## Bi2Zr6Mg (P31m), neutral Mg interstitial, vs. pure elements, 27 atoms/cell
PBEsol results
formation energy: 2.8 eV

## PdRhY2 (P4/mmm)
HISS results
density of states within about 0.4 eV of the Fermi level: 0.442 states/eV per atom

## Pd2AuIn2 (P4/mbm), (100) surface, 7.4 Å film
r2SCAN results
calculated band gap: 0.0 eV

## PtY2Si, (001)-cut slab, ~7 Å thick, indexed on the ordered crystal's axes, outermost Y replaced by Sc
HSE06 results
calculated band gap: 0.0 eV